[PBEsol on HSE06 geometries] Si, pair made of a F interstitial defect and a substitutional Sn impurity, charge 0, spin 1/2, about Cs symmetry, nucleus: Sn with 1 F at 2.20 Å and 3 Si at 2.51 Å, part of the defect and with the most spin (remark: this charge is never the stable one; probably depends on the cell's size): Voronoi spin population of the atom = 0.115 electrons